Computed values

According to r2SCAN, contact part, B1 Fe5 Si2 [I4/mcm, no. 140] (element: Fe) has a Fermi-contact part of the iron hyperfine field (HFF) of 16.1 T.
According to r2SCAN, contact part, the iron aluminum silicide Fe3Al2Si4 [Cmcm, no. 63] (element: Fe) has a Fermi-contact part of the iron hyperfine field (HFF) of 0.00 T.